[r2SCAN+rVV10 shifted to the HSE06 gap] BaSc2Te4 [Pnma]: calculated E_onset − E_g = 0.60 eV, direct absorption edge (α = 10 μm⁻¹) = 2.12 eV, direct optical absorption coefficient α at λ = 589 nm = 9.4 per μm, limiting efficiency of a 0.5-micrometre-thick solar cell based on the direct absorption spectrum = 18.3 %
[r2SCAN+U shifted to the HSE06 gap] Li3Cr2(PO4)2F2 [#2]: calculated E_onset − E_g = 0.06 eV, direct absorption edge (α = 10 μm⁻¹) = 2.80 eV, direct optical absorption coefficient α at λ = 589 nm = 0.00 per μm, limiting efficiency of a 0.5-micrometre-thick solar cell based on the direct absorption spectrum = 6.4 %
[r2SCAN shifted to the HSE06 gap] perovskite strontium niobium oxynitride: calculated E_onset − E_g = 0.24 eV, direct absorption edge (α = 10 μm⁻¹) = 2.24 eV, limiting efficiency of a 0.5-micrometre-thick solar cell based on the direct absorption spectrum = 24.2 %
[r2SCAN shifted to the HSE06 gap] NpHO [#166]: calculated E_onset − E_g = 0.06 eV, direct absorption edge (α = 10 μm⁻¹) = 1.98 eV, direct optical absorption coefficient α at λ = 589 nm = 21 per μm, limiting efficiency of a 0.5-micrometre-thick solar cell based on the direct absorption spectrum = 23.6 %
[r2SCAN+rVV10 shifted to the HSE06 gap] K2HgTiS4 [I-4]: calculated E_onset − E_g = 0.05 eV, direct absorption edge (α = 10 μm⁻¹) = 2.57 eV, direct optical absorption coefficient α at λ = 589 nm = 3.0 per μm, limiting efficiency of a 0.5-micrometre-thick solar cell based on the direct absorption spectrum = 20.4 %
[r2SCAN+rVV10 shifted to the HSE06 gap] ZnScInTe3 [#63]: calculated E_onset − E_g = 0.45 eV, direct absorption edge (α = 10 μm⁻¹) = 2.12 eV, direct optical absorption coefficient α at λ = 589 nm = 9.4 per μm, limiting efficiency of a 0.5-micrometre-thick solar cell based on the direct absorption spectrum = 21.4 %
[r2SCAN shifted to the HSE06 gap] Na3ScSb2S6 [C2/m]: calculated E_onset − E_g = 0.48 eV, direct absorption edge (α = 10 μm⁻¹) = 2.56 eV, direct optical absorption coefficient α at λ = 589 nm = 0.00 per μm, limiting efficiency of a 0.5-micrometre-thick solar cell based on the direct absorption spectrum = 10.1 %
[r2SCAN+rVV10 shifted to the HSE06 gap] Li3UTe4 [P2/c]: calculated E_onset − E_g = 0.08 eV, direct absorption edge (α = 10 μm⁻¹) = 1.29 eV, direct optical absorption coefficient α at λ = 589 nm = 32 per μm, limiting efficiency of a 0.5-micrometre-thick solar cell based on the direct absorption spectrum = 25.7 %
[r2SCAN+rVV10 shifted to the HSE06 gap] NdYBr5 [#11] (remark: 4f levels left out): calculated E_onset − E_g = 0.19 eV, direct absorption edge (α = 10 μm⁻¹) = 1.72 eV, direct optical absorption coefficient α at λ = 589 nm = 6.0 per μm, limiting efficiency of a 0.5-micrometre-thick solar cell based on the direct absorption spectrum = 24.1 %
[r2SCAN shifted to the HSE06 gap] CaCu3O(PO4)3 [#11]: calculated E_onset − E_g = 0.05 eV, direct absorption edge (α = 10 μm⁻¹) = 1.31 eV, direct optical absorption coefficient α at λ = 589 nm = 34 per μm, limiting efficiency of a 0.5-micrometre-thick solar cell based on the direct absorption spectrum = 28.4 %
[r2SCAN shifted to the HSE06 gap] iron mercury thiocyanate [#82]: calculated E_onset − E_g = 0.08 eV, direct absorption edge (α = 10 μm⁻¹) = 2.55 eV, direct optical absorption coefficient α at λ = 589 nm = 0.00 per μm, limiting efficiency of a 0.5-micrometre-thick solar cell based on the direct absorption spectrum = 9.9 %
[r2SCAN shifted to the HSE06 gap] Rb2CdPu3O12 [P1]: calculated E_onset − E_g = 0.01 eV, direct absorption edge (α = 10 μm⁻¹) = 2.45 eV, direct optical absorption coefficient α at λ = 589 nm = 0.00 per μm, limiting efficiency of a 0.5-micrometre-thick solar cell based on the direct absorption spectrum = 14.1 %
[r2SCAN+rVV10 shifted to the HSE06 gap] TlInPo2 [#140]: calculated E_onset − E_g = 0.54 eV, direct absorption edge (α = 10 μm⁻¹) = 1.57 eV, direct optical absorption coefficient α at λ = 589 nm = 44 per μm, limiting efficiency of a 0.5-micrometre-thick solar cell based on the direct absorption spectrum = 8.7 %
[r2SCAN+rVV10 shifted to the HSE06 gap] SrAuNpTe3 [Cmcm]: calculated E_onset − E_g = 0.22 eV, direct absorption edge (α = 10 μm⁻¹) = 2.10 eV, direct optical absorption coefficient α at λ = 589 nm = 10 per μm, limiting efficiency of a 0.5-micrometre-thick solar cell based on the direct absorption spectrum = 25.7 %
[r2SCAN shifted to the HSE06 gap] Li3HoEr2Se6 [C2/m] (remark: 4f levels left out): calculated E_onset − E_g = 1.19 eV, direct absorption edge (α = 10 μm⁻¹) = 3.66 eV, direct optical absorption coefficient α at λ = 589 nm = 0.00 per μm, limiting efficiency of a 0.5-micrometre-thick solar cell based on the direct absorption spectrum = 0.6 %
[r2SCAN+rVV10 shifted to the HSE06 gap] CsTmZnTe3 [Cmcm] (remark: 4f levels left out): calculated E_onset − E_g = 0.32 eV, direct absorption edge (α = 10 μm⁻¹) = 2.99 eV, direct optical absorption coefficient α at λ = 589 nm = 0.00 per μm, limiting efficiency of a 0.5-micrometre-thick solar cell based on the direct absorption spectrum = 13.5 %